First-principles data

With r2SCAN meta-GGA, we obtain for ScHf3N4 (space group Cmmm) (remark: 97% if the elements aren't told apart) a share of the equilibrium shape on its main form of face of 64 %.

With r2SCAN+rVV10, we obtain for antifluorite sodium telluride a formation energy of -1.10 eV/atom. As measured, Na2Te (Fm-3m) has a formation enthalpy of -351.3 kJ/mol, or -1.214 eV/atom (298 K).

Calculations on CsRb2 (space group #227) with r2SCAN meta-GGA yield a magnetic moment of 0.00 μB/atom.

Calculations on HfGeTe (space group P4/nmm) with DFT (PBEsol) yield a bulk modulus of 105 GPa.

With r2SCAN meta-GGA, we obtain for TlTa6Se8 (space group #174) a density of 10.34 g/cm³, an energy above competing phases of 31 meV/atom, a cohesive energy of 5.46 eV/atom and a states at Fermi level of 0.26 per eV per atom.

Calculations on Li4Sr3Si2N6 (space group C2/m) with r2SCAN meta-GGA yield a shear modulus of 67 GPa and a Young's modulus of 164 GPa.

Calculations on Ca4Bi2O (space group #139) (elements: metals) with r2SCAN meta-GGA (remark: another defect is cheaper) yield an energy of the cheapest swap of two unlike atoms of 7.08 eV.

With r2SCAN meta-GGA, we obtain for LaFe4Co5Si4 (space group #140) (remark: the magnetic order is undecided) a largest atomic moment of 2.48 μB, a magnetisation of 0.00 T, a size of the spin polarisation at Fermi level of 0.00 % and a lead of parallel spins over the best other order of -8 meV per magnetic atom.

Calculations on TbY2Ni6B6C3 (space group #139) with r2SCAN meta-GGA (remark: 4f moments left out) yield a magnetic moment of 0.00 μB/atom.

Calculations on Zr2Mn2FeAl (space group #63) with r2SCAN meta-GGA yield a largest atomic moment of 3.25 μB, a magnetisation of 0.00 T, a size of the spin polarisation at Fermi level of 0.00 % and a lead of parallel spins over the best other order of -13 meV per magnetic atom.

With r2SCAN meta-GGA, we obtain for Ti2CuO (space group #129) a magnetic moment of 0.00 μB/atom.

Calculations on Ba7Ta8O24 (space group #221) (compare: mixture) with DFT (PBEsol) yield a volume in PBEsol of 13.63 Å³ per atom and a formation energy in PBEsol of -3.023 eV per atom.

With DD-r2SCANH with spin-orbit coupling, we obtain for Mg5TeSe3S (space group #1) a calculated band gap of 4.24 eV.

Calculations on Pt2ZnAl2Si (space group #115) with r2SCAN meta-GGA yield a shear modulus of 26 GPa and a Young's modulus of 74 GPa.

With r2SCAN meta-GGA, we obtain for NiTh5O8 (space group #164) a volume of 16.1 Å³/atom.

Calculations on Mg15BeSnSi15As24P8 (space group #1) with r2SCANh yield a formation energy of -0.44 eV/atom.

With r2SCAN meta-GGA, we obtain for TiNiSb(100) (space group #216) a work function of 4.02 eV.

With r2SCAN meta-GGA, we obtain for Pb2V2O7 (lead pyrovanadate) (space group #12) a formation energy of -2.19 eV/atom. Experimentally, Pb2V2O7 (P21/c) has a formation enthalpy of -509.9 kcal/mol (powder, 298.15 K, from the elements, solution calorimetry).

With r2SCAN meta-GGA, we obtain for the (71-1) surface of Mg3Ta4O12F2 (space group C2/c) a surface energy of 1.13 J/m2.

With r2SCAN meta-GGA, we obtain for Pd3Au3Zn2Al4(11-20) (space group #164) a surface energy of 1.06 J/m2.

With r2SCAN meta-GGA, we obtain for PbO (lead(II) oxide) (space group #63) a magnetic moment of 0.00 μB/atom.

With r2SCAN+rVV10, we obtain for Rb2NaInBi2 (space group #72) a mean surface energy of the equilibrium shape of 0.31 J/m², a share of the equilibrium shape on its main form of face of 41 %, a flatness of the equilibrium shape of 1.95, an elongation of the equilibrium shape of 1.02, a sphericity of the equilibrium shape of 0.87 and a formation energy of a 5 nm particle of -0.428 eV per atom.

Calculations on Lu5W2N5 (space group I4/mmm) with r2SCAN meta-GGA yield a bulk modulus of 203 GPa.

Calculations on Cd9Te7Se2 (space group #115) with a learned potential, Reuss's bound at 300 K, on a structure that the potential relaxed and DFT didn't yield a Reuss bulk modulus at 300 K by a learned potential of 37.8 GPa.

With r2SCAN meta-GGA, we obtain for Zr3CuN (space group #63) a shear modulus of 75 GPa and a Young's modulus of 193 GPa.

With r2SCAN meta-GGA, we obtain for Ba6Pt5Te11(001) (space group #12) a surface energy of 0.11 J/m2.

Calculations on orthorhombic yttrium tungstate with r2SCAN meta-GGA yield a bulk modulus of 34 GPa.

With r2SCAN+rVV10, we obtain for MgGe30TcTe32 (space group #8) a volume of 26.9 Å³/atom.

Calculations on MgBe2Se3 (space group #44) with r2SCAN+rVV10 yield a calculated band gap of 3.03 eV.

Calculations on RhZnP (space group #62) with r2SCAN meta-GGA yield a shear modulus of 38 GPa and a Young's modulus of 105 GPa.

Calculations on MgIn10Se8S8 (space group #166) with r2SCAN+rVV10 yield a density of 5.17 g/cm³ and a cohesive energy of 3.51 eV/atom.

With r2SCAN meta-GGA, we obtain for the (10-11) surface of SrW6O12 (space group R-3) a surface energy of 0.79 J/m2.